* cubic BiKO$_{3}$ (Pn$\bar{3}$, no. 201), (210) surface: r2SCAN (remark: perhaps lowered by a distortion) surface energy 0.85 J/m2
* AlPrSrO$_{4}$ (I4mm, no. 107): r2SCAN volume 12.5 Å³/atom
* Al$_{9}$Co$_{2}$Sr (P6/mmm, no. 191): r2SCAN energy of formation -0.40 eV/atom
* CuIrNi$_{4}$NbTe$_{2}$ (C2/m, no. 12), (100) surface: r2SCAN (remark: on (100), next to Cu) barrier to splitting gaseous H2O in r2SCAN 1.76 eV, barrier to splitting adsorbed H2O in r2SCAN 2.17 eV, transition-state energy for splitting H2O in r2SCAN 1.76 eV, energy of H2O's fragments side by side in r2SCAN 1.10 eV